Simulation summary

- interstitial O in amorphous In-Zn oxide (In:Zn = 1:2), mean over sites: HSE06 (relaxed in HSE06) + transition-state theory with r2SCAN prefactors (remark: a learned potential made the glass; not checked against measurements; it may sooner change its charge at some sites; a lower hop is often missed) log10 of the excess O²⁻ hopping rate in s⁻¹ over the lowest barrier, charge state -2, at 100 °C 2.5, log10 of the excess O²⁻ hopping rate in s⁻¹ over the lowest barrier, charge state -2, at 250 °C 5.6, log10 of the excess O²⁻ hopping rate in s⁻¹ over the lowest barrier, charge state -2, at 400 °C 7.3
- N on O's site near the interface of amorphous Al2O3 on amorphous InGa3Zn2O8, 5.2 Å into the amorphous Al2O3 from interface 1, at a site bonded to 4 Al: TASK (remark: one site in one model; not converged with the cell's size; the same calculation in HSE06 missed its lab check) defect level (+1/0) above EV of a-InGa3Zn2O8 0.50 eV